bare tungsten(110), reaction Hf(OtBu)4 → C16H35HfO4* + H* (by C-H scission; Hf(OtBu)4 = tetrakis(tert-butoxo)hafnium) at a full inhibitor layer of 3-hexyne (bound by hexyne → C6H9* + ½ H2; 3.4 per nm²), surface cell area 1.48 nm² by r2SCAN+rVV10 → interatomic distance between the reacting carbon and hydrogen atoms at the transition state 1.64 Å, interatomic distance between the reacting hydrogen and tungsten atoms at the transition state 2.20 Å, interatomic distance between the reacting carbon and tungsten atoms at the transition state 2.44 Å
bare ruthenium(0001), reaction Hf(OtBu)4 → C16H35HfO4* + H* (by C-H scission; Hf(OtBu)4 = tetrakis(tert-butoxo)hafnium) at a full inhibitor layer of aniline (bound by aniline → C6H6N* + ½ H2; 1.9 per nm²), surface cell area 1.57 nm² by r2SCAN+rVV10 → interatomic distance between the reacting carbon and hydrogen atoms at the transition state 1.62 Å, interatomic distance between the reacting hydrogen and ruthenium atoms at the transition state 1.70 Å, interatomic distance between the reacting carbon and ruthenium atoms at the transition state 2.29 Å